Simulation summary

Within r2SCAN+rVV10, a surface O atom (bonded to 2 H and Hf; donating an H bond to O; 0.1 Å above the adsorbate-free surface's top heavy atom) beside reacted 2,2,6,6-tetramethyl-3,5-heptanedione (enol) (split into C11H19O2 (on Hf) and H (on O)) on OH-terminated m-HfO₂(1̄11) (terminal OH: 2.3 nm⁻², bridging OH: 2.3 nm⁻²) (coverage 0.57 per nm²) (remark: other products may be lower) is found to have a shortest O–H bond length of 0.96 angstrom, a maximum O–H bond length of 0.99 angstrom, an O–Hf bond length of 2.27 angstrom and a H-bond distance between its own H and the accepting O atom of 1.68 angstrom.
A surface O atom (bonded to 2 H and Ti; donating 2 H bonds to O; 0.3 Å above the adsorbate-free surface's top heavy atom) beside reacted HF (split into F (on Ti) and H (on O)) on hydroxylated anatase TiO2(001), with 4.7 terminal OH per nm² (coverage 0.78 per nm²) was studied in r2SCAN+rVV10 (remark: the real surface's full reconstruction is left out; other products may be lower), where its shortest O–H bond length equals 0.98 angstrom, its maximum O–H bond length equals 0.99 angstrom, its O–Ti bond length equals 2.13 angstrom and its minimum hydrogen–acceptor distance in hydrogen bonds donated to oxygen equals 1.84 angstrom.